Calculated properties

When adsorbed ClF3 on a fluorinated wz-ZnO (10-10) surface carrying 11.9 F atoms per nm² (adsorbed without dissociation, 0.75/nm²) is calculated with r2SCAN+rVV10 (remark: the surface is metastable, as it has a lower form; at best metastable, as a reacted form is lower in r2SCAN+rVV10), the shortest bond length between an F atom of the adsorbate and an Zn atom of the surface is 2.09 Å and the largest change in d(Cl–F) from the free to the adsorbed molecule is 0.259 Å.